Computed values

Compound & Space group & System & Theory & Result \\
\hline
ordered Ge$_{0.25}$Si$_{1.75}$C & P3m1 & - & GFN1-xTB (tight binding) & electronic density of states near the Fermi level (within about 0.4 eV) 0.136 states/eV per atom \\
(11$\bar{2}$0) AlAsIn$_2$Sb$_2$ surface & P3m1 & 6.7 Å thick film & PBE & electron affinity (EA) 4.47 eV \\